orthorhombic AlGa$_2$InSb$_4$ (space group Pmm2) by PET-OMat-S (machine-learned potential) → E$_{form}$ -0.12 eV per atom
tetragonal BiCs$_2$I$_6$Li (space group P4/mmm) by DFT (LDA) (remark: doubtful: it includes the strain energy of another functional's geometry) → E$_{form}$ -1.31 eV per atom
rhombohedral MoSTe (space group R3m) by MACE-MPA-0 (machine-learned potential) (remark: doubtful: it includes the strain energy of another functional's geometry) → E$_{form}$ -0.48 eV per atom
monoclinic AgAu$_3$S$_2$ (space group C2/m) by PET-OMAD-S (machine-learned potential) → E$_{form}$ 0.13 eV per atom
trigonal CdPbSeTe (space group P3m1) by r²SCAN+rVV10 → E$_{form}$ -0.44 eV per atom
RuCu2Al (space group P4/mmm) by MACE-MPA-0 (machine-learned potential) → E$_{form}$ 0.03 eV per atom
hexagonal MnPPt (space group P$\bar{6}$2m) by MACE-MPA-0 (machine-learned potential) → E$_{form}$ -0.43 eV per atom
cubic SRO (space group Pm$\bar{3}$m) by DFT (r2SCAN) (remark: doubtful: it includes the strain energy of another functional's geometry) → E$_{form}$ -2.06 eV per atom
hexagonal MoS$_8$VW$_2$ (space group P$\bar{6}$m2) by PBE+D3(BJ) → E$_{form}$ -0.99 eV per atom
InGaS3 (space group P63/mmc) by MACE-MPA-0 (machine-learned potential) → E$_{form}$ -0.51 eV per atom
monoclinic LuNi$_2$O$_4$ (space group C2/m) by PBE+U → E$_{form}$ -2.10 eV per atom
rhombohedral AgS$_2$Zr (space group R3m) by DFT (LDA) → E$_{form}$ -1.23 eV per atom